Computed values

Sn4SSe7 in Pm, monoclinic, neutral tin vacancy (site 1 of 4), 24-atom host supercell, chemical potentials taken from the elemental phases
functional: PET-OMat-S+D3(BJ) (machine-learned potential)
formation energy: 2.74 eV

alpha-Ta2C, neutral carbon vacancy, 27 atoms/cell
functional: LDA
density of states within about 0.4 eV of the Fermi level: 0.429 states/eV per atom

Cu2CdZnF8 in I422, tetragonal
functional: HSE06
calculated band gap: 5.03 eV

(010)-oriented W2Si3Ge surface in Amm2, orthorhombic, 6.9 Å thick layer
functional: MACE-MPA-0 (machine-learned potential)
surface energy: 1.74 J/m²